We ran HSE06 hybrid DFT on polar Pca2₁ Hf0.5Zr0.5O2 with cation-site fractions of 9.38% Y and 9.38% V (fully relaxed (zero stress), one Hf13Zr13Y3V3O64 SQS realization, single ferroelectric domain, Voigt axes 1 ∥ long lattice vector and 3 ∥ P counted from fluorite) (remark: not checked against measurements; the polar phase is strongly distorted; uncertain, as one strain is very soft; functionals disagree widely) and found that its d33 piezoelectric coefficient is -3.4 pm/V. We ran r2SCAN meta-GGA on polar Pca2₁ Hf0.25Zr0.75O2 containing Mg on 3.12% of cation sites together with compensating O-site vacancies on 1.56% of O sites (fully relaxed (zero stress), one Zr24Hf7MgO63 SQS realization, single ferroelectric domain, Voigt axes 1 ∥ long lattice vector and 3 ∥ P counted from fluorite) (remark: not checked against measurements) and found that its d33 piezoelectric coefficient is -1.4 pm/V, its d31 piezoelectric coefficient is -3.8 pm/V, its d32 piezoelectric coefficient is -2.8 pm/V, its d15 piezoelectric coefficient is -3.8 pm/V, its d24 piezoelectric coefficient is 8.4 pm/V and its d33,f piezo coefficient of a clamped thin film (c-axis direction) is -3.35 pm/V. We ran DFT (PBEsol) on polar Pca2₁ ZrO2 with cation-site fractions of 6.25% Ba and 12.5% Nb (fully relaxed (zero stress), one Zr26Nb4Ba2O64 SQS realization, single ferroelectric domain, Voigt axes 1 ∥ long lattice vector and 3 ∥ P counted from fluorite) (remark: not checked against measurements) and found that its d33 piezoelectric coefficient is -2.1 pm/V, its d31 piezoelectric coefficient is -5.4 pm/V, its d32 piezoelectric coefficient is -5.3 pm/V, its d15 piezoelectric coefficient is -4.8 pm/V, its d24 piezoelectric coefficient is 9.1 pm/V and its d33,f piezo coefficient of a clamped thin film (c-axis direction) is -5.43 pm/V. When polar Pca2₁ ZrO2 with cation-site fractions of 6.25% Ca and 12.5% Ta (fully relaxed (zero stress), one Zr26Ta4Ca2O64 SQS realization, single ferroelectric domain, Voigt axes 1 ∥ long lattice vector and 3 ∥ P counted from fluorite) is calculated with HSE06 hybrid DFT (remark: not checked against measurements), the d33 piezoelectric coefficient is -1.2 pm/V, the d31 piezoelectric coefficient is -6.5 pm/V, the d32 piezoelectric coefficient is -2.3 pm/V, the d15 piezoelectric coefficient is -3.8 pm/V, the d24 piezoelectric coefficient is 10.3 pm/V and the d33,f piezo coefficient of a clamped thin film (c-axis direction) is -3.46 pm/V.